DFT results

crystal  symmetry  functional  remark  result
PbMg2H6  P4/mmm  vdW-DF-C09  -  hole effective mass (harmonic mean over directions) 0.979 m₀
rhombohedral GeAs2S4  R-3m, rhombohedral  r2SCAN+rVV10  doubtful  hole effective mass (harmonic mean over directions) 0.502 m₀
trigonal HfSi2C3  P3m1, trigonal  MS1  -  hole effective mass (harmonic mean over directions) 2.080 m₀
rhombohedral ZnSeSC2O6F6  R3, rhombohedral  r2SCAN+D3(BJ)  doubtful  hole effective mass (harmonic mean over directions) 2.651 m₀
cubic Cs3KH4  Pm-3m, cubic  r²SCAN  -  hole effective mass (harmonic mean over directions) 0.698 m₀; maximum zone-centre phonon frequency ω_max of the modelled cell 556.1 cm-1
Ga2GeSe  I-42d  PBEsol  -  hole effective mass (harmonic mean over directions) 0.064 m₀; shear modulus (VRH average) 32.14 GPa; VRH Young's modulus 81.21 GPa; elastic stiffness coefficient c11 85.30 GPa; elastic stiffness coefficient c12 44.86 GPa; elastic stiffness coefficient c13 41.51 GPa
tetragonal InAl4Sb5  I-4m2, tetragonal  PBEsol  -  hole effective mass (harmonic mean over directions) 0.150 m₀; shear modulus (VRH average) 27.10 GPa; VRH Young's modulus 69.16 GPa; elastic stiffness coefficient c11 93.00 GPa; elastic stiffness coefficient c12 22.91 GPa
rhombohedral InBPSb  R3m, rhombohedral  PBEsol  -  hole effective mass (harmonic mean over directions) 0.154 m₀; shear modulus (VRH average) 46.49 GPa; VRH Young's modulus 116.1 GPa; elastic stiffness coefficient c11 142.0 GPa; elastic stiffness coefficient c12 40.98 GPa
InGaAlAs3  P3m1  r²SCAN  -  hole effective mass (harmonic mean over directions) 0.138 m₀
tetragonal PoAlGaS4  I-4, tetragonal  r2SCAN+D3(BJ)  -  hole effective mass (harmonic mean over directions) 0.962 m₀
monoclinic Sr5MgSeS5  Cm, monoclinic  PBEsol  -  hole effective mass (harmonic mean over directions) 0.492 m₀; shear modulus (VRH average) 32.88 GPa; VRH Young's modulus 81.88 GPa; maximum zone-centre phonon frequency ω_max of the modelled cell 249.5 cm-1; E_mix (ref. Sr5MgS6 and Sr5MgSe6, both C2/m) 3.461 meV atom⁻¹; polycrystalline Poisson's ratio ν (Hill average) 0.245
rhombohedral NaAlS2  R-3m, rhombohedral  mBEEF  -  hole effective mass (harmonic mean over directions) 0.790 m₀
triclinic Mg2AsP7  P1, triclinic  r²SCAN  -  hole effective mass (harmonic mean over directions) 0.381 m₀; maximum zone-centre phonon frequency ω_max of the modelled cell 480.5 cm-1; E_mix (ref. MgP4 and MgAs4, both P21/c) 10.63 meV atom⁻¹
NaMoGa2F6  Fm-3m  r2SCAN+rVV10  doubtful  hole effective mass (harmonic mean over directions) 6.810 m₀
Li2CrOCl5  Cm  PBEsol  doubtful  hole effective mass (harmonic mean over directions) 8.627 m₀
monoclinic Ca2LaTaO6  C2/m, monoclinic  PBEsol  -  hole effective mass (harmonic mean over directions) 2.182 m₀; shear modulus (VRH average) 52.29 GPa; VRH Young's modulus 139.3 GPa; polycrystalline Poisson's ratio ν (Hill average) 0.333; polycrystalline longitudinal elastic wave velocity vl 5.966 km/s
SrCaAuAs  F-43m  BEEF-vdW  -  hole effective mass (harmonic mean over directions) 0.162 m₀; shear modulus (VRH average) 23.14 GPa; VRH Young's modulus 58.66 GPa; elastic stiffness coefficient c11 100.0 GPa; elastic stiffness coefficient c12 13.02 GPa
rhombohedral AlGa3Sb3P  R3m, rhombohedral  r²SCAN  -  hole effective mass (harmonic mean over directions) 0.131 m₀; maximum zone-centre phonon frequency ω_max of the modelled cell 374.8 cm-1; E_mix (ref. Ga4Sb3P and Al4Sb3P, both P-43m) 2.770 meV atom⁻¹
monoclinic Na5LiO6  Cm, monoclinic  r2SCAN+D3(BJ)  doubtful  hole effective mass (harmonic mean over directions) 4.489 m₀
trigonal Li6NCl3  P-3m1, trigonal  r²SCAN  -  hole effective mass (harmonic mean over directions) 1.233 m₀
tetragonal AuAlS2  P4_2/m, tetragonal  MN15-L  -  hole effective mass (harmonic mean over directions) 0.910 m₀
monoclinic Fr2KIBr2  C2/m, monoclinic  r2SCAN+D3(BJ)  doubtful  hole effective mass (harmonic mean over directions) 1.979 m₀
orthorhombic SrSnSSe  Pmm2, orthorhombic  PBEsol  doubtful: the gap is so narrow that the bands may be inverted  hole effective mass (harmonic mean over directions) 0.076 m₀
cubic LiHfPdIn  F-43m, cubic  r²SCAN  -  hole effective mass (harmonic mean over directions) 0.502 m₀